B₂NP [P-4m2, tetragonal], +2.4% (001) biaxial strain | PBEsol | strain energy per atom 14.47 meV per atom | mean biaxial stress (tension positive) 11.01 GPa
RbK₂H₂F [I4/mmm, tetragonal], -0.75% (001) biaxial strain | optB88-vdW | strain energy per atom 0.584 meV per atom | mean biaxial stress (tension positive) -0.412 GPa
NaLuO2 [P63/mmc], +1% uniaxial strain along [1-100] | PET-OMAD-S (machine-learned potential) | strain energy per atom 1.168 meV per atom | uniaxial stress σ (positive in tension) 2.720 GPa
CdHOBr [P6₃mc, hexagonal], +3% (0001) biaxial strain | SevenNet-0+D3(BJ) (machine-learned potential) | strain energy per atom 6.883 meV per atom | mean biaxial stress (tension positive) 2.140 GPa
CsCl-type nickel monoaluminide, uniaxially strained by +1% along [110] | EAM (force field) | strain energy per atom 0.571 meV per atom | uniaxial stress σ (positive in tension) 1.631 GPa
MgGeP₂O₈ [C2/m, monoclinic], uniaxially strained by +1% along [001] | PBEsol | strain energy per atom 0.349 meV per atom | uniaxial stress σ (positive in tension) 1.056 GPa
wurtzite beryllium oxide, shear strain of +2.25% between the [1-100] and [11-20] directions | r2SCAN | strain energy per atom 1.820 meV per atom | shear stress σ_s 3.785 GPa
Pt₂AgAu [P2/m, monoclinic], +2% (001) biaxial strain | r2SCAN (remark: doubtful) | strain energy per atom 12.19 meV per atom
GdCuO₂ [P6₃/mmc, hexagonal], (0001) biaxial strain, ε_∥ = -3%, ε_⊥ = 0 | MACE-MPA-0 (machine-learned potential) | strain energy per atom 23.64 meV per atom | mean biaxial stress (tension positive) -8.136 GPa
cadmium diarsenide [I4₁22, tetragonal], under uniaxial strain of -2.4% in the [110] direction, other dimensions fixed | r2SCAN | strain energy per atom 4.233 meV per atom | uniaxial stress σ (positive in tension) -2.051 GPa
WPd2 [Immm], +3% biaxial strain in the (001) plane | EAM (force field) | strain energy per atom 24.17 meV per atom | mean biaxial stress (tension positive) 7.756 GPa
ordered In₀.₂₅Al₀.₇₅N [Pm, monoclinic], -1% (010) biaxial strain | r2SCAN | strain energy per atom 2.983 meV per atom | mean biaxial stress (tension positive) -3.922 GPa
AlB₂PAs₂ [Imm2, orthorhombic], uniaxially strained by +1.2% along [010] | PET-OMat-S (machine-learned potential) | strain energy per atom 1.419 meV per atom | uniaxial stress σ (positive in tension) 2.387 GPa
Ti₃Ir₂Pt [P4/mmm, tetragonal], +1.2% (001) biaxial strain | PBEsol (remark: doubtful) | strain energy per atom 5.051 meV per atom
AlBiSe [P2₁/m, monoclinic], uniaxially strained by +1.2% along [010] | rVV10 | strain energy per atom 0.724 meV per atom | uniaxial stress σ (positive in tension) 0.628 GPa
YPb₂ [Cmcm, orthorhombic], +1.5% (100) biaxial strain | PET-MAD-S 1.6 (machine-learned potential) | strain energy per atom 2.860 meV per atom | mean biaxial stress (tension positive) 1.041 GPa